Simulation summary

HfPtZn$_{2}$ in No. 225
functional: SOGGA
enthalpy of formation: -0.5 eV atom⁻¹

MgCdTeS in Pm
functional: HSE
unit-cell edge length a: 7.430 angstrom
cell length b: 4.463 angstrom
cell length c: 7.593 angstrom
volumetric mass density: 4.141 g/cm³
average distance from each atom to its closest neighbor: 2.575 angstrom
interaxial angle β in the conventional cell: 109.3 degrees